Within DFT-PBE, Li2AgAl3O6 (C2/m, #12) ((001) biaxial strain, ε = -0.8%) is found to have a mean electron effective mass of 0.46 m_e.